Simulation summary

Within PBEsol, an As-for-P substitution (As_{P}) (3-fold site) in NiPV (space group P-62m) (1 in 9) is found to have a density of states within about 0.4 eV of the Fermi level of 0.938 states/eV per atom.